With WC, we obtain for ordered CuIn0.5Ga0.5O2 in P-3m1, No. 164 (remark: doubtful) a hole mass (harmonic mean over directions) of 3.250 m_e.
Calculations on YSc2InN4 in I4/mmm, No. 139 (+4.5% shear deformation between [110] and [001]) with r²SCAN+rVV10 (remark: doubtful) yield a hole mass (harmonic mean over directions) of 0.422 m_e.
Calculations on SnSi4C5 in I-4m2 (+3% biaxial strain in the (100) plane, other dimensions held) with DFT-LDA (remark: doubtful) yield a hole mass (harmonic mean over directions) of 0.539 m_e.
With TPSS, we obtain for MgMnSe2 in P-4m2, No. 115 (remark: doubtful) a hole mass (harmonic mean over directions) of 1.358 m_e.
Calculations on ordered Ga1.5Al0.5O3 in Cm, No. 8 with RPBE yield a hole mass (harmonic mean over directions) of 3.431 m_e.
With vdW-DF-cx, we obtain for TaNbO5 in Pm (+1.5% uniaxial strain along [001]) (remark: doubtful) a hole mass (harmonic mean over directions) of 2.034 m_e.
Calculations on cubic SrSnO3 in Pm-3m (-1% uniaxial strain along [111]) with DFT-LDA yield a hole mass (harmonic mean over directions) of 0.976 m_e.
With r2SCAN meta-GGA, we obtain for ZnSiO3 in Cm, No. 8 (remark: doubtful) a hole mass (harmonic mean over directions) of 1.435 m_e.
With DFT-LDA, we obtain for ordered MoSe0.25Te1.75 in Pm, No. 6 (biaxially strained by +3% in the (001) plane) a hole mass (harmonic mean over directions) of 1.138 m_e.
With GGA-PBE, we obtain for Be2YN2Cl in P-6m2, No. 187 (biaxially strained by +1.6% in the (0001) plane) (remark: doubtful) a hole mass (harmonic mean over directions) of 1.451 m_e.
Calculations on ZnSnO3 in R3c, No. 161 (-0.75% [0001] uniaxial strain) with GGA-PBE (remark: doubtful) yield a hole mass (harmonic mean over directions) of 2.587 m_e.
Calculations on M'-YTaO4 in P2/c, No. 13 (+1% [010] uniaxial strain) with GGA-PBEsol yield a hole mass (harmonic mean over directions) of 2.232 m_e.